Computed values

| Formula | Theory | Remark | Bond cleavage energy at 0 K [eV] |
|---|---|---|---|
| PF + Br channel of gas-phase PFBr dissociation | PBE0-D3(BJ)//ωB97X-D3(BJ) | not checked against measurements | 2.94 |
| reaction SnH2(CO)(g) → SnH2(g) + CO(g) | B2GP-PLYP-D3(BJ)//ωB97X-D3(BJ) | not checked against measurements | 0.45 |
| POF + F channel of gas-phase POF2 dissociation | PBE0-D3(BJ)//ωB97X-D3(BJ) | not checked against measurements | 3.32 |
| gas-phase dissociation ZrCpBr3 → ZrBr3 + Cp | r²SCAN-D4//ωB97X-D3(BJ) | not checked against measurements | 4.05 |